Calculated properties

## Ni5PtMn2 (space group No. 123)
WC results
density of states N(E) averaged over approximately EF ± 0.4 eV: 1.125 states/eV per atom
spin polarization near the Fermi level: 13.01 %
largest local spin magnetic moment μ_spin: 3.276 Bohr magnetons

## MoNb2TiN4 (space group No. 187)
GGA-PBE results
density of states N(E) averaged over approximately EF ± 0.4 eV: 0.466 states/eV per atom

## WNbSe4 (space group No. 187), Sb replacing W, on 1 of 4 sublattice sites
GGA-PBEsol results
density of states N(E) averaged over approximately EF ± 0.4 eV: 0.506 states/eV per atom

## TlAlTi6N2 (space group No. 225)
DFT-LDA results
remark: doubtful
density of states N(E) averaged over approximately EF ± 0.4 eV: 1.028 states/eV per atom